Computed values

| formula | symmetry | case | theory | calculated surface bandgap E_g [eV] |
|---|---|---|---|---|
| SbO(AsO4) | P212121 | face: (1 1 0) | a search for surface states (r2SCAN) | 0.00 |
| orthorhombic magnesium orthoborate | Pnnm | - | a search for surface states (r2SCAN) | 5.23 |